Computed values

| Compound | Symmetry | Functional | Result |
|---|---|---|---|
| Na₂WO₄ | Fddd | r²SCAN | bulk modulus 38 GPa |
| ScMgAu₂ | Fm3̄m | r²SCAN | mean formation energy of a set of vacancies 1.22 eV |